DFT results

We ran r²SCAN on Pt2Pd3Mg4 in P-3m1 and found that its mean Bader charge (Mg) is 1.60 e, its mean Bader charge (Pd) is -0.97 e and its mean Bader charge (Pt) is -1.74 e. We ran r²SCAN on VLaCa2N4 in Pmn2_1 and found that its gap slope with pressure is 7.0 meV/GPa, its theoretical gap slope with log volume is -0.71 eV, its theoretical least direct gap slope with log volume is -0.71 eV and its hydrostatic bulk modulus is 100 GPa. We ran r²SCAN on ZrCrAgS4 in Imma and found that its elastic constant (C44) is 30.2 GPa, its elastic constant (C55) is 34.6 GPa and its elastic constant (C66) is 17.5 GPa. We ran r²SCAN on Ir5Mo4Nb in P4/mmm (remark: metallic, and in good metals electrons carry most of the heat) and found that its bulk over shear modulus is 1.82, its longitudinal sound speed is 5.89 km/s, its transverse sound speed is 3.32 km/s, its mean sound speed is 3.69 km/s, its Debye temperature is 446 K and its minimum lattice thermal conductivity is 1.1 W/(m K). When In6RhCa in P4/mmm is calculated with r²SCAN, the bulk modulus is 60 GPa. When ZnCuGe2O6 in C2/c is calculated with r²SCAN+U, the quadrupole coupling size (Zn) is 9.13 MHz, the highest NQR line (Zn) is 2.56 MHz, the field gradient Vzz (Ge) is -8.82 ×10²¹ V/m², the field gradient's asymmetry (Ge) is 0.35, the quadrupole coupling size (Ge) is 41.8 MHz and the highest NQR line (Ge) is 6.90 MHz. When HgZnTe2 in R3m is calculated with r²SCAN + spin-orbit coupling, the valence spin splitting is 0.00 meV, the valence spin splitting coefficient α is 0.09 eV Å, the conduction spin splitting is 0.00 meV and the conduction spin splitting coefficient α is 0.36 eV Å. We ran r²SCAN on Sr2GeO4 (strontium orthogermanate) in Pnma and found that its electron effective mass is 0.42 electron masses.